First-principles data

DD-PBE0 on HSE06 geometries run on HfZrO4 in Pc, Al_Hf–Ta_Hf complex, polar orthorhombic phase, Hf and Zr in alternate (001) planes, charge -1, spin 1/2, about C1 symmetry, nucleus: Zr with 7 O at 2.08 to 2.29 Å, 3.39 Å from the atom with the most spin (remark: not checked against measurements) finished: quadrupole interaction constant eQV_zz/h for zirconium-91 = 31.9 MHz
DD-PBE0 on HSE06 geometries run on monoclinic ZrO2, Ca_Zr–Cl_O complex, charge 0, spin 1/2, on the O site with 3 Zr at a mean 2.09 Å, about C1 symmetry, nucleus: Zr with 7 O at 2.05 to 2.25 Å, 4.5 Å from the atom with the most spin (remark: this charge is never the stable one) finished: quadrupole interaction constant eQV_zz/h for zirconium-91 = -24.0 MHz, N↑ − N↓ in the atom's Voronoi cell = 0.003 electrons
PBEsol on HSE06 geometries run on bixbyite Y2O3, Ca_Y–Zr_Y complex, charge +1, spin 1/2, on the Y site with 6 O at a mean 2.28 Å and the Y site with 6 O at a mean 2.28 Å, about C1 symmetry, nucleus: Zr with 6 O at 2.07 to 2.22 Å, part of the defect, 5.59 Å from the atom with the most spin finished: quadrupole interaction constant eQV_zz/h for zirconium-91 = 25.5 MHz, N↑ − N↓ in the atom's Voronoi cell = 0.000 electrons